First-principles data

Os10 Sc5 Ta3 Zr2(1 0 -1) surface [C2/m] | DFT-r2SCAN | work function φ: 3.87 eV
Cu2 Mg1 Si2 [I4/mmm] | DFT-r2SCAN | formation energy per atom: -0.08 eV atom⁻¹
K2BaGe4B14N14 [P1] | DFT-r2SCAN | computed band gap: 1.35 eV
dolomite-type BaSn(BO3)2 | HSE06 with spin-orbit coupling where it matters, at 300 K | HSE06 electron DOS mass: 0.70 m0
Fe1 O14 P4 Ru1 Zn2 [P-1] | r2SCAN+rVV10 | formation energy per atom: -2.02 eV atom⁻¹
N4 O1 P1 Y3 [I4/mcm] | DFT-r2SCAN | modulus of rigidity: 123 GPa | elastic modulus: 302 GPa
Al4 As5 Ga1 [Cmc21] | r2SCAN+rVV10 | energy above the convex hull of competing phases: 5 meV/atom
Ba1 O7 Sr2 Ti2 [I4/mmm] | DFT-HSE06 | computed minimum direct band gap: 3.57 eV | computed band gap with SOC: 3.38 eV | crystal density: 5.46 g/cm³ | energy above the convex hull of competing phases: 12 meV/atom